Calculated properties

According to r2SCAN, brittle cleavage along a (111) sheet of Zr solutes occupying Al lattice sites in Al (aluminum) (space group Fm3̄m) (3.63 Zr per nm² or 1 per 4 primitive cells of the plane, neutral cell, cut between atomic planes 2.30 Å apart) has a cleavage stress σ at an opening of 0.25 Å (unrelaxed) of 10.9 GPa, a cleavage stress σ at an opening of 0.45 Å (unrelaxed) of 13.9 GPa, a cleavage stress σ at an opening of 0.52 Å (unrelaxed) of 14.1 GPa, a cleavage stress σ at an opening of 0.65 Å (unrelaxed) of 13.7 GPa, a cleavage stress σ at an opening of 0.9 Å (unrelaxed) of 11.6 GPa and a cleavage stress σ at an opening of 1.4 Å (unrelaxed) of 7.26 GPa.
According to ωB97X-D3(BJ), gaseous GeMe3(NEt2)⁺ (doublet, cation of: (diethylamino)trimethylgermane) has a center-to-ligand Ge-C separation of 1.933 Å, a Ge–N distance of 1.976 Å, a smallest angle subtended at germanium by two bonded carbon atoms of 114 °, a maximum C–Ge–C valence angle of 116 °, a narrowest C–Ge–N angle of 102 ° and a largest C–Ge–N bond angle of 105 °.